{"compound": "AgNbO3", "space_group": "No. 57", "method": "r²SCAN+rVV10", "magnetic moment per atom [μB/atom]": 0.0}
{"compound": "Sc5Ga2Al13", "space_group": "No. 83", "method": "DFT (r2SCAN)", "average volume per atom [Å^3/atom]": 17}
{"compound": "half-Heusler HfPtGe", "method": "r²SCAN with the gap of HSE06, with independent particles", "k (film, λ = 365 nm)": 2.81, "film refractive index at 365 nm": 4.80}
{"compound": "Co2Mn7N9", "space_group": "No. 12", "method": "DFT (r2SCAN)", "shear elastic modulus [GPa]": 133, "Young modulus [GPa]": 336}
{"compound": "(ClF2)(PF6)", "space_group": "C2/c", "system": "(530) surface", "method": "r²SCAN+rVV10", "surface energy σ [J/m²]": 0.1}
{"compound": "NiGaSi", "space_group": "No. 216", "system": "spin-orbit: if heavy", "method": "phonons alone in r²SCAN, at 300 K", "resistivity due to electron-phonon scattering at room temperature [micro-ohm cm]": 7.44, "electronic mean free path ℓ at room temperature from r²SCAN, with any spin–orbit coupling correction included [nm]": 12.5}
{"compound": "ErCl3", "space_group": "No. 70", "method": "r²SCAN+rVV10", "density ρ [g/cm^3]": 3.84, "signed distance to the hull of all other phases (positive above) [meV/atom]": 16, "expt.": "ErCl3 (monoclinic, C2/m): density 3.77 g/cm³ (298 K, X-ray density)"}
{"compound": "RbTlCdS3", "space_group": "Cc", "method": "r²SCAN+rVV10", "magnetic moment per atom [μB/atom]": 0.0}
{"compound": "Ti5Si3", "space_group": "P63/mcm", "system": "spin-orbit: if heavy", "method": "anisotropic Eliashberg theory in r²SCAN", "anisotropic Eliashberg T_c (r2SCAN, with any spin-orbit correction) [K]": 0.0}
{"compound": "hcp Al", "space_group": "P63/mmc", "method": "DFT (r2SCAN)", "bulk elastic modulus [GPa]": 89, "expt.": "Al (fcc, Fm-3m): bulk modulus 76 GPa (298 K, from elastic constants)"}
{"compound": "Nb3TeIBr3Cl3", "space_group": "No. 8", "method": "r²SCAN+rVV10", "density ρ [g/cm^3]": 4.92, "signed distance to the hull of all other phases (positive above) [meV/atom]": 38, "cohesive energy [eV atom⁻¹]": 4.16}
{"compound": "InGa5N6", "space_group": "No. 115", "method": "hybrid DFT (HSE06)", "formation energy from the elements [eV atom⁻¹]": -0.4}
{"compound": "Mg2Ti2KrF14", "space_group": "No. 2", "method": "DFT (r2SCAN)", "density ρ [g/cm^3]": 2.88, "signed distance to the hull of all other phases (positive above) [meV/atom]": 24, "cohesive energy [eV atom⁻¹]": 4.46}
{"compound": "In6SnO7(OH)7", "space_group": "No. 1", "system": "compare: mixture", "method": "LDA against the same mixture relaxed again", "formation energy with respect to competing phases (LDA) [meV/atom]": 14}
{"compound": "Ca3Ta2Nb4O12", "space_group": "No. 26", "method": "DFT (r2SCAN)", "average volume per atom [Å^3/atom]": 13}
{"compound": "Sc3Pt2AuSnSb2", "space_group": "No. 156", "method": "r²SCAN with the gap of HSE06, with independent particles", "k (film, λ = 365 nm)": 2.63, "film refractive index at 365 nm": 3.05}
{"compound": "Ba4PbBi2SbO12", "space_group": "R-3", "method": "DFT (r2SCAN)", "average volume per atom [Å^3/atom]": 16}
{"compound": "BeGaAlO4", "space_group": "Pnma", "method": "DFT (r2SCAN)", "formation energy from the elements [eV atom⁻¹]": -2.8}
{"compound": "ThSc3Ru4", "space_group": "No. 166", "method": "DFT (r2SCAN)", "formation energy from the elements [eV atom⁻¹]": -0.6}
{"compound": "H-phase Ti2AlN", "method": "DFT (r2SCAN)", "magnetic moment per atom [μB/atom]": 0.0}
{"compound": "beta-PrZnPO", "space_group": "No. 166", "method": "DFT (r2SCAN)", "κ_lat along the a axis at room temperature from the phonon Boltzmann equation in r2SCAN [W/mK]": 11.51, "BTE-calculated b-direction phonon thermal conductivity κ_ph at room temperature in r2SCAN [W/mK]": 11.51, "lattice contribution to the c-axis thermal conductivity at room temperature from Boltzmann transport theory at the r2SCAN level [W/mK]": 6.37, "Λ at κ_cum/κ_L = 0.5 (r2SCAN phonon BTE, 300 K) [nm]": 84.8, "r2SCAN-BTE orientationally averaged lattice thermal conductivity at room temperature in the isotopically pure limit [W/mK]": 10.00, "four-phonon scattering fraction for heat-carrying modes at room temperature from the Boltzmann transport equation with r2SCAN [%]": 6.0}
{"compound": "(111) LiThSb2 surface", "space_group": "No. 57", "method": "r²SCAN+rVV10", "surface energy σ [J/m²]": 1.0}
{"compound": "Be2B2O5", "space_group": "No. 36", "method": "DFT (r2SCAN)", "formation energy from the elements [eV atom⁻¹]": -2.7}
{"compound": "TlMoF4", "space_group": "No. 14", "system": "temperature: 300", "method": "Boltzmann equation in r²SCAN", "remark": "without scattering by spins", "BTE-calculated mean phonon thermal conductivity κ_ph at room temperature using the r²SCAN functional [W/mK]": 0.46, "lattice contribution to the thermal conductivity along the least conducting axis at room temperature, calculated by solving the BTE with the r²SCAN functional [W/mK]": 0.35, "lattice thermal conductivity anisotropy ratio κ_max/κ_min at room temperature (BTE, r2SCAN)": 1.49}